| crystal | case | method | remark | calculated bandgap energy (at the transition state) [eV] |
|---|---|---|---|---|
| polar Pca2₁ phase of Hf0.5Zr0.5O2 with 6.25 cat.% Gd and compensating vacancies on 1.56% of O sites | (111)-oriented film at -2% epitaxial strain, biaxial, one Hf15Zr15Gd2O63 special quasirandom structure, uniform switching in which polar layers become spacers and vice versa | HSE06 on r²SCAN+rVV10 geometries | 4f levels left out | 5.10 |